According to revTPSS, TlPbIBr$_{2}$ (Cmc2$_{1}$) (remark: doubtful) has a reciprocal of the direction-averaged inverse hole effective mass of 0.807 m_e.
According to optB86b-vdW, Sr$_{2}$PtHg (R3m) has a DOS within ~0.2 eV of E$_{F}$ of 0.578 states/eV per atom.
According to HSE06, CeCu2Si2 (I4/mmm, No. 139) (remark: doubtful: the cells may be in different spin or electronic states, so their differences needn't come from the stated change) has a DOS within ~0.2 eV of E$_{F}$ of 0.600 states/eV per atom.
At the GW (G₀W₀@HSE06) level, Ag$_{3}$AuZn$_{2}$O$_{8}$ (P$\bar{1}$) (lattice fixed to that of Ag$_{3}$AuCd$_{2}$O$_{8}$) shows a calculated electronic band gap of 2.50 eV.
At the r²SCAN level, LuAlB$_{2}$O$_{6}$ (R$\bar{3}$) ((0001) biaxial strain, ε = +0.8%) shows a threshold energy for strong absorption (10 per micrometer) of 6.945 eV, a reflectance at 589 nm of 8.184 %, an index of refraction at 589 nm of 1.801, an imaginary refractive index (589 nm) of 0.000, an index of refraction at 193 nm of 2.179 and an imaginary refractive index (193 nm) of 0.009.
According to mBEEF, Ba$_{3}$Bi$_{2}$O$_{7}$ (I4/mmm) has a DOS within ~0.4 eV of E$_{F}$ of 0.132 states/eV per atom.
At the PBEsol level, TiO$_{2}$ (P6$_{3}$/mmc) shows a total (electronic + ionic) dielectric constant of 7.0. In experiments on TiO2 (tetragonal), the static permittivity is 100 (at 1 MHz).
According to HSE06+D3(BJ), SnSSe (Ima2) (Ima2 atomic arrangement with 57% mixed pairs) (remark: doubtful: it includes the strain energy of another functional's geometry) has a relative energy taking the Ima2 atomic ordering with 71% unlike-species pairs as zero of -2.740 meV/atom.
At the PET-OMat-S (machine-learned potential) level, Hf$_{2}$TiAl$_{3}$C$_{2}$ (P3m1) shows a wavenumber of the lowest-lying optical phonon at the Brillouin zone centre (negative if imaginary) of 44.83 1/cm.
According to rVV10, C$_{12}$H$_{10}$Cl$_{2}$ZnN$_{2}$O$_{4}$ (P$\bar{1}$) has an electron band mass of 2.78 m_e.
At the PBEsol level, CsTiI3 (P63/mmc) shows a volume of 36.6 Å3/atom.
According to r²SCAN, Ba$_{2}$ScAl$_{3}$O$_{8}$ (P3) has an E$_{f}$ of -3.33 eV atom⁻¹.
At the HLE17 level, CoNi$_{4}$Cu$_{3}$ (P2/m) ((001) biaxial strain, ε = +2%) shows a DOS within ~0.2 eV of E$_{F}$ of 0.765 states/eV per atom, a spin polarization around the Fermi energy of -61.71 % and a largest local spin magnetic moment μ$_{spin}$ of 1.856 μ_B.
According to optB88-vdW, AuBr2Cs (P4/nmm, No. 129) has a volume of 34.7 Å3/atom.
At the PBEsol level, LaIr2SnSi (I4mm) shows an E$_{f}$ of -0.81 eV atom⁻¹.
At the PBEsol level, RbHgTlCl$_{6}$ (P312) (lattice fixed to that of CsHgTlCl$_{6}$) (remark: doubtful) shows a reciprocal of the direction-averaged inverse hole effective mass of 4.415 m_e.